B1 MgO, (Li_Mg + Ti_Mg) complex, charge 0, spin 1/2, about Cs symmetry, nucleus: Mg with 6 O at 2.07 to 2.13 Å, 2.96 Å from the atom with the most spin, mean of 2 alike by PBEsol on HSE06 geometries (remark: the isotropic part lacks core polarization) -> ²⁵Mg Fermi contact term a_iso -1.10 MHz, b(²⁵Mg) = (A∥ − a)/2 -0.18 MHz